Calculations on orthorhombic CdF3HMg (Cmcm, No. 63) (biaxial ε_∥ = +0.5%, (001) plane) with DFT-PBEsol yield a longest H–X distance (X = first-shell neighbor) of 1.784 Å and an ε_zz (z normal to the (001) plane) of -0.527 %.

With DFT-HSE06, we obtain for trigonal ordered VSSe0.5Te0.5 (P3m1, No. 156) (constrained to the Mo2S2SeTe lattice) a calculated band gap of 0.00 eV.

With DFT-PBEsol, we obtain for hexagonal TiRuP (titanium ruthenium phosphide) (P-62m, No. 189) (at 2 GPa) a V/N of 13.3 Å^3/atom.

Calculations on MgCu2O3 (P3m1) with DFT-PBEsol yield a crystallographic density D_x of 4.849 g/cm³, an average distance from each atom to its closest neighbor of 1.934 Å, a lattice constant a of 3.185 Å, a c lattice constant of 15.54 Å and an average nearest-neighbor distance at the 4-coordinate Cu site of 1.947 Å.

With PET-OMAD-S (machine-learned potential), we obtain for orthorhombic YAl2GaN4 (yttrium aluminum gallium nitride) (Cmmm, No. 65) (biaxial ε_∥ = +4.5%, (010) plane) a V/N of 10.7 Å^3/atom.

Calculations on tetragonal Bi2TiAlO6 (bismuth titanium aluminum oxide) (I4/m, No. 87) with rSCAN (remark: doubtful) yield a density of states within about 0.2 eV of the Fermi energy of 0.337 states/eV per atom.

With BLYP+U, we obtain for monoclinic BiClMnS2 (C2/m, No. 12) a net magnetization of 1.00 Bohr magnetons per atom.

Calculations on monoclinic HfMoO5 (hafnium molybdenum oxide) (Pm, No. 6) (uniaxially strained by -1.5% along [100]) with DFT-PBE (remark: doubtful) yield a m_e* of 1.03 m₀.

Calculations on trigonal ordered In0.5Ga0.5Se0.75Te0.25 (P3m1, No. 156) with HSE06@PBE yield a calculated band gap of 0.82 eV.

With MACE-MPA-0 (machine-learned potential), we obtain for tetragonal PbHgSe2 (lead mercury selenide) (P4/mmm, No. 123) (at 1.5 GPa) a V/N of 26.5 Å^3/atom.

With DFT-PBEsol, we obtain for stannite Cu2HgSiTe4 (I-42m, No. 121) an enthalpy of formation of -0.09 eV atom⁻¹.

When unstrained GeO2 (rutile, P42/mnm) is measured, the highest zone-centre phonon is 870 cm⁻¹ (B2g Raman). With PET-OMat-S (machine-learned potential), we obtain for rutile GeO2 (P42/mnm) (-0.75% uniaxial strain along [110]) (remark: without LO-TO splitting) a top zone-centre optical mode of 788 cm⁻¹.